Simulation summary

r2SCAN+rVV10 gives Pb2HF10P (P-1, triclinic) a H quadrupolar coupling magnitude of 0.061 MHz and a highest H NQR frequency of 0.049 MHz. r2SCAN gives Ni6CoCr2 (Fmmm, orthorhombic) an elastic constant C44 of 135 GPa, an elastic constant C55 of 145 GPa and an elastic constant C66 of 145 GPa.